wurtzite ZnO in P63mc, Cu on Zn's site next to a vacancy of Zn, charge -2, spin 1/2, about Cs symmetry by HSE → total spin population on the Cu atoms 0.76 electrons, total spin population on the O atoms 0.23 electrons, total spin population on the Zn atoms 0.01 electrons